Computed values

α-Zr5Si4 | rev-vdW-DF2 (remark: not checked against measurements) | ΔGf(200 °C), harmonic approximation -0.887 eV/atom | ΔGf(300 °C), harmonic approximation -0.882 eV/atom | ΔGf(400 °C), harmonic approximation -0.878 eV/atom